{"formula": "zinc-blende GaAs", "sg": "F-43m", "case": "-4.5% uniaxial strain along [111]", "xc": "PET-OMAD-S (machine-learned potential)", "lowest zone-center optical phonon frequency (negative if imaginary) [cm^-1]": 260.2}
{"formula": "Ce2AsO2", "sg": "I4/mmm", "xc": "SevenNet-0 (machine-learned potential)", "lowest zone-center optical phonon frequency (negative if imaginary) [cm^-1]": 57.11}
{"formula": "Cr2Tl", "sg": "I4/mmm, No. 139", "case": "+1% [001] uniaxial strain", "xc": "DFT-PBEsol", "lowest zone-center optical phonon frequency (negative if imaginary) [cm^-1]": 122.4}
{"formula": "Nb2Ti2CN3", "sg": "Cmmm", "xc": "PET-MAD-S 1.6 (machine-learned potential)", "lowest zone-center optical phonon frequency (negative if imaginary) [cm^-1]": 118.1}
{"formula": "Cu3TeS3Cl", "sg": "R3m, No. 160", "case": "under biaxial strain of +3% in the (0001) plane, other dimensions fixed", "xc": "DFT-PBEsol", "lowest zone-center optical phonon frequency (negative if imaginary) [cm^-1]": 65.97}
{"formula": "NaMgAs", "sg": "P4/nmm, No. 129", "case": "under uniaxial strain of -1.5% in the [100] direction, other dimensions fixed", "xc": "DFT-r2SCAN", "lowest zone-center optical phonon frequency (negative if imaginary) [cm^-1]": 84.61, "mean electronic dielectric constant ε∞": 6.641, "polarization-averaged long-wavelength refractive index": 2.577}
{"formula": "ZrWSi4", "sg": "P2, No. 3", "xc": "MACE-MPA-0 (machine-learned potential)", "lowest zone-center optical phonon frequency (negative if imaginary) [cm^-1]": 92.61}
{"formula": "HgZnSeTe", "sg": "R3m, No. 160", "case": "-2% (10-10) biaxial strain", "xc": "Stillinger-Weber (force field)", "lowest zone-center optical phonon frequency (negative if imaginary) [cm^-1]": 56.79}
{"formula": "KCdI3", "sg": "Pm-3m", "case": "at 2 GPa", "xc": "CHGNet 0.3.0 (machine-learned potential)", "lowest zone-center optical phonon frequency (negative if imaginary) [cm^-1]": -50.04}
{"formula": "SnSi4Ge5", "sg": "Cm, No. 8", "xc": "GFN1-xTB (tight binding)", "lowest zone-center optical phonon frequency (negative if imaginary) [cm^-1]": 45.52}
{"formula": "NaCl-type NaI", "case": "under biaxial strain of +2.4% in the (110) plane, other dimensions fixed", "measured": "NaI (Fm-3m): refractive index 1.775 (undoped); unstrained NaI (Fm-3m): electronic permittivity 2.96 (squared refractive index extrapolated from visible to infinite wavelength)", "xc": "DFT-PBEsol", "lowest zone-center optical phonon frequency (negative if imaginary) [cm^-1]": 95.74, "mean electronic dielectric constant ε∞": 3.402, "polarization-averaged long-wavelength refractive index": 1.844}
{"formula": "Pd2GeSi", "sg": "P4/mmm", "xc": "PET-OMat-S (machine-learned potential)", "lowest zone-center optical phonon frequency (negative if imaginary) [cm^-1]": 54.66}